DFT results

formula & theory & remark & log10 of the high-pressure rate constant in s⁻¹ (200 °C) & log10 of the high-pressure rate constant in s⁻¹ (300 °C) & log10 of the high-pressure rate constant in s⁻¹ (400 °C) \\
\hline
gas-phase reaction AlCl2(NHMe) → AlHCl2 + HN=CH2 & transition-state theory on PBE0-D3(BJ) & not checked against measurements; the saddle lies below the separated products & -5.5 & -2.3 & 0.0 \\
gas-phase reaction P(OiPr)3 → P(OH)(OiPr)2 + propene & transition-state theory on ωB97M(2)//PBE0-D3(BJ) & not checked against measurements & -13.0 & -8.3 & -5.0 \\
gas-phase reaction ZrCp(OtBu)3 → ZrCp(OH)(OtBu)2 + Me2C=CH2 & transition-state theory on ωB97M(2)//PBE0-D3(BJ) & not checked against measurements & -15.0 & -10.1 & -6.6 \\
the gas-phase reaction BCl2(OtBu) → BCl2(OH) + Me2C=CH2 & transition-state theory on ωB97M(2)//PBE0-D3(BJ) & not checked against measurements & -7.7 & -3.8 & -1.1 \\